compound  space group  method  remark  formation energy [eV per atom]
Sc2InN3  Immm  DFT-PBEsol  doubtful: it includes the strain energy of another functional's geometry  -1.30